First-principles data

Q: What does r2SCAN meta-GGA give for Y4SbP2Se (P2/m)?
A: The ⟨d_NN⟩ (Sb site, 6-fold coordination) is 3.015 Å.